Calculated properties

ordered NiSn₁.₂₅Ge₀.₇₅ (P-43m, cubic) / LDA / mean atomic volume 17.6 Å³/atom